First-principles data

* ZrSi2 (space group Cmcm), vacancy-assisted In migration, Si-site substitution with a V_Si partner, c < a < b setting: RPBE on r2SCAN geometries (remark: not checked against measurements) solute-vacancy binding energy (positive if they attract) -0.07 eV
* AuAl2 (space group Fm-3m), vacancy-assisted Ag migration, on the Al sublattice, in a pair with one Al vacancy: r²SCAN (remark: not checked against measurements) solute-vacancy binding energy (positive if they attract) 0.09 eV
* Nb4N3 (space group I4/mmm), vacancy-assisted Ag migration, on the Nb sublattice, in a pair with one Nb vacancy: RPBE on r2SCAN geometries (remark: not checked against measurements) solute-vacancy binding energy (positive if they attract) 0.40 eV
* NbC (space group Fm-3m), vacancy-assisted Ag migration, on the C sublattice, in a pair with one C vacancy: r²SCAN (remark: not checked against measurements) solute-vacancy binding energy (positive if they attract) -0.01 eV
* HfB2 (space group P6/mmm), vacancy-assisted Na migration, on the Hf sublattice, in a pair with one Hf vacancy: RPBE on r2SCAN geometries (remark: not checked against measurements; may not be converged with the cell's size) solute-vacancy binding energy (positive if they attract) -0.48 eV
* W2C (space group P-31m), Zr migration by the vacancy mechanism, on W's site, paired with a vacancy of W: r²SCAN (remark: not checked against measurements) solute-vacancy binding energy (positive if they attract) 0.10 eV
* Ti2CN (space group I4_1/amd), vacancy-assisted Cd migration, ordered-alloy cell, substitutional defect at Ti as a complex with a Ti monovacancy: r²SCAN (remark: not checked against measurements) solute-vacancy binding energy (positive if they attract) 0.03 eV